First-principles data

Within r²SCAN, the (001) facet of Sc₂Ni₆Ge (C2/m, no. 12) is found to have a r2SCAN-calculated energy of nondissociative adsorption of CO₂ of -2.12 eV.

The (100) facet of MgSc₆S₈ (Fm3̄m, no. 225) was studied in r²SCAN, where its r2SCAN-calculated energy of nondissociative adsorption of CO₂ equals -1.23 eV.